LAK on r²SCAN geometries run on ZnTe (space group F-43m) doped with 2.8×10²⁰ cm⁻³ As occupying 1.56% of the Te sublattice, periodic dopant array, charge state q = 0, cell fixed to the undoped r2SCAN+rVV10 lattice, no SOC (remark: not checked against measurements) finished: valence band maximum relative to the Fermi level = 0.098 eV, conduction band minimum relative to the Fermi level = 2.192 eV
TASK on r²SCAN+rVV10 geometries run on heavily P-doped γ-InSe (R3m), [P] = 3.4×10²⁰ cm⁻³ (2% of Se sites), bulk layered crystal, periodic neutral dopants, site beside 3 In (lower half of its layer, along z), undoped r2SCAN+rVV10 lattice, site symmetry 3m, no SOC (remark: not checked against measurements; another form is close in energy, and other methods may prefer it) finished: EV − EF (undoped host with the same number of holes in jellium) = 0.248 eV
TASK on r²SCAN geometries run on GaAlAs2 (P-4m2) with Zn on 6.25% of the Al sites (6.8×10²⁰ cm⁻³), ordered alloy, periodic array of neutral dopants, at the undoped r2SCAN lattice, no spin-orbit coupling (remark: not checked against measurements) finished: Fermi level position below the VBM in a rigid-band model of the undoped host with the same number of holes = 0.192 eV, N(EF) of the undoped host with rigid bands at the same hole concentration = 5.7e+21 per eV per cm³
r²SCAN run on C-doped AlSb (F-43m, 6.25% of Sb sites substituted, 1.1×10²¹ cm⁻³), periodic dopant array, charge state q = 0, cell fixed to the undoped r2SCAN+rVV10 lattice, no SOC (remark: not checked against measurements) finished: Fermi level position below the VBM in a rigid-band model of the undoped host with the same number of holes = 0.272 eV, N(EF) of the undoped host with rigid bands at the same hole concentration = 6.2e+21 per eV per cm³
LAK on r²SCAN geometries run on SiGe (space group F-43m) doped with 3.7×10²⁰ cm⁻³ Zn occupying 1.56% of the Si sublattice, periodically doped ordered alloy, neutral impurities, r2SCAN cell parameters from before doping, excluding SOC (remark: not checked against measurements) finished: Fermi level position below the VBM in a rigid-band model of the undoped host with the same number of holes = 0.289 eV, N(EF) of the undoped host with rigid bands at the same hole concentration = 4.1e+21 per eV per cm³
TASK on r²SCAN geometries run on P-4m2 InAlP₂ with 6.8×10²⁰ Be atoms/cm³ occupying 6.25% of the In positions, periodically doped ordered alloy, neutral impurities, r2SCAN cell parameters from before doping, excluding SOC (remark: not checked against measurements) finished: valence band maximum relative to the Fermi level = 0.204 eV, conduction band minimum relative to the Fermi level = 2.791 eV
TASK on r²SCAN+rVV10 geometries run on 2H-stacked WS₂ (P63/mmc) in which nitrogen substitutes for 1% of the sulfur atoms (impurity density 3.7×10²⁰ cm⁻³), bulk layered structure, periodically repeated neutral impurities, r2SCAN+rVV10 lattice of the pure host, spin-orbit coupling not included (remark: not checked against measurements) finished: Fermi level position below the VBM in a rigid-band model of the undoped host with the same number of holes = 0.280 eV, N(EF) of the undoped host with rigid bands at the same hole concentration = 2e+21 per eV per cm³
LAK on r²SCAN geometries run on P-4m2 InAlP₂ with 3.4×10²⁰ Mg atoms/cm³ occupying 3.12% of the Al positions, periodically doped ordered alloy, neutral impurities, r2SCAN cell parameters from before doping, excluding SOC (remark: not checked against measurements) finished: Fermi level position below the VBM in a rigid-band model of the undoped host with the same number of holes = 0.142 eV, N(EF) of the undoped host with rigid bands at the same hole concentration = 4.5e+21 per eV per cm³